First-principles data

## hexagonal LaAuSi (11-20) surface in P-6m2, No. 187, 10.8 Å thick
r²SCAN results
near-Fermi-level density of states (DOS, window half-width ≈ 0.2 eV): 0.591 states/eV per atom

## Pd7Ag2, (10-11)-oriented film, slab thickness ca. 11 Å, Miller indices {311} referred to the underlying cubic lattice
r²SCAN results
near-Fermi-level density of states (DOS, window half-width ≈ 0.2 eV): 1.363 states/eV per atom

## trigonal Ru2RhAl3 in P-3m1, No. 164
GGA-PBEsol results
near-Fermi-level density of states (DOS, window half-width ≈ 0.2 eV): 0.542 states/eV per atom

## TiSnSSe3 in Pm
r²SCAN results
near-Fermi-level density of states (DOS, window half-width ≈ 0.2 eV): 0.223 states/eV per atom

## orthorhombic LaCo2Ga5 (010) surface in Immm, No. 71, 10.2 Å thick
BEEF-vdW results
near-Fermi-level density of states (DOS, window half-width ≈ 0.2 eV): 0.564 states/eV per atom

## tetragonal Fe5PtPd4 (110) surface in P4/mmm, No. 123, 7.6 Å thick
HSE results
remark: doubtful: the run may have ended in a false, metastable or unconverged electronic or spin state
near-Fermi-level density of states (DOS, window half-width ≈ 0.2 eV): 0.283 states/eV per atom
electron spin polarization in an energy window around EF: -21.30 %
maximum site-projected spin moment: 3.564 μ_B

## orthorhombic SrZn3 (100) surface in Pmmn, No. 59, 10.7 Å thick
r²SCAN results
near-Fermi-level density of states (DOS, window half-width ≈ 0.2 eV): 0.472 states/eV per atom

## rhombohedral V4Cr (10-11) surface in R-3m, No. 166, 6.9 Å thick
HSEsol results
near-Fermi-level density of states (DOS, window half-width ≈ 0.2 eV): 0.803 states/eV per atom

## hexagonal Ta2AgAl3 (10-10) surface in P6_3/mmc, No. 194, 9.0 Å thick
HSE results
near-Fermi-level density of states (DOS, window half-width ≈ 0.2 eV): 0.314 states/eV per atom

## monoclinic Sc2NO (010) surface in C2/c, No. 15, 12.5 Å thick
r2SCAN+rVV10 results
near-Fermi-level density of states (DOS, window half-width ≈ 0.2 eV): 0.397 states/eV per atom

## tetragonal NpPd2Si2 (100) surface in I4/mmm, No. 139, 6.0 Å thick
PBEsol+SOC results
remark: not the ground state
near-Fermi-level density of states (DOS, window half-width ≈ 0.2 eV): 1.479 states/eV per atom
maximum site-projected spin moment: 3.625 μ_B
maximum on-site orbital magnetic moment (absolute value): 3.904 μ_B

## tetragonal ScNi5Al4 (110) surface in P4/mmm, No. 123, 4.1 Å thick
HSE results
remark: doubtful
near-Fermi-level density of states (DOS, window half-width ≈ 0.2 eV): 0.395 states/eV per atom

## LaRu2GeSi in I4mm, (100) surface, 6.3 Å film
HSE12 results
near-Fermi-level density of states (DOS, window half-width ≈ 0.2 eV): 0.395 states/eV per atom

## hexagonal Co5Ni (10-10) surface in P-62m, No. 189, 11.1 Å thick
HSE results
remark: doubtful: the run may have ended in a false, metastable or unconverged electronic or spin state
near-Fermi-level density of states (DOS, window half-width ≈ 0.2 eV): 0.204 states/eV per atom
electron spin polarization in an energy window around EF: -4.42 %
maximum site-projected spin moment: 2.177 μ_B

## Ta4AlSi in I422, (100) surface, 9.3 Å film
SOGGA results
near-Fermi-level density of states (DOS, window half-width ≈ 0.2 eV): 0.854 states/eV per atom

## tetragonal Ti2Cr in I4/mmm, No. 139
r²SCAN results
near-Fermi-level density of states (DOS, window half-width ≈ 0.2 eV): 1.579 states/eV per atom
mean Fermi velocity ⟨vF⟩: 2.547 10⁵ m/s

## rhombohedral Sc4Pt2Ag in R-3m, No. 166
r²SCAN results
near-Fermi-level density of states (DOS, window half-width ≈ 0.2 eV): 0.710 states/eV per atom

## NiSi2, (311)-oriented film, thickness ≈ 15 Å
GGA-PBEsol results
near-Fermi-level density of states (DOS, window half-width ≈ 0.2 eV): 0.208 states/eV per atom

## monoclinic AgInSn3 (001) surface in C2/m, No. 12, 17.4 Å thick
r2SCAN+SOC results
near-Fermi-level density of states (DOS, window half-width ≈ 0.2 eV): 0.440 states/eV per atom

## tetragonal Ba2La4As3N2 (101) surface in I4/mmm, No. 139, 14.3 Å thick
r²SCAN results
near-Fermi-level density of states (DOS, window half-width ≈ 0.2 eV): 0.326 states/eV per atom

## α-Sr2VO4 (100) surface, 9.4 Å thick
GGA-PBEsol results
near-Fermi-level density of states (DOS, window half-width ≈ 0.2 eV): 0.238 states/eV per atom
electron spin polarization in an energy window around EF: 86.10 %
maximum site-projected spin moment: 0.975 μ_B

## orthorhombic InAlBSb3 (010) surface in Imm2, No. 44, 8.3 Å thick
v2-sregTM results
near-Fermi-level density of states (DOS, window half-width ≈ 0.2 eV): 0.140 states/eV per atom

## monoclinic Co3Ag2Al (100) surface in C2/m, No. 12, 4.1 Å thick
WC results
near-Fermi-level density of states (DOS, window half-width ≈ 0.2 eV): 1.326 states/eV per atom
electron spin polarization in an energy window around EF: -73.47 %
maximum site-projected spin moment: 1.712 μ_B

## monoclinic Y2Cr2C3 in C2/m, No. 12
r²SCAN results
near-Fermi-level density of states (DOS, window half-width ≈ 0.2 eV): 0.626 states/eV per atom

## Mn3N2, (101)-oriented film, ~11 Å thick, outermost Mn replaced by Cd
HSE results
near-Fermi-level density of states (DOS, window half-width ≈ 0.2 eV): 0.251 states/eV per atom
electron spin polarization in an energy window around EF: -6.36 %
maximum site-projected spin moment: 3.300 μ_B

## tetragonal SrPdMnGe2 (100) surface in I-4m2, No. 119, 4.3 Å thick
r²SCAN results
near-Fermi-level density of states (DOS, window half-width ≈ 0.2 eV): 0.517 states/eV per atom
electron spin polarization in an energy window around EF: 6.15 %
maximum site-projected spin moment: 3.921 μ_B

## trigonal Au5In2Sb2 (11-20) surface in P-3m1, No. 164, 4.1 Å thick
GGA-PBEsol results
near-Fermi-level density of states (DOS, window half-width ≈ 0.2 eV): 0.424 states/eV per atom

## YbAu2Si2 in I4/mmm
HSE results
remark: doubtful
near-Fermi-level density of states (DOS, window half-width ≈ 0.2 eV): 0.222 states/eV per atom

## Nb3Au2, (110)-oriented film, ~10 Å thick, outermost Nb replaced by Ti
HSE results
near-Fermi-level density of states (DOS, window half-width ≈ 0.2 eV): 0.538 states/eV per atom
electron spin polarization in an energy window around EF: 11.26 %
maximum site-projected spin moment: 1.439 μ_B

## tetragonal MgZr5Zn4 (101) surface in P4/mmm, No. 123, 13.0 Å thick
GGA-PBEsol results
near-Fermi-level density of states (DOS, window half-width ≈ 0.2 eV): 0.833 states/eV per atom

## Ti5In2Sb in I4/mmm, (100) surface, 8.3 Å film
r²SCAN results
near-Fermi-level density of states (DOS, window half-width ≈ 0.2 eV): 0.956 states/eV per atom

## BaCuSn3 in I4mm, (100) surface, 7.3 Å film
r²SCAN results
remark: doubtful
near-Fermi-level density of states (DOS, window half-width ≈ 0.2 eV): 0.483 states/eV per atom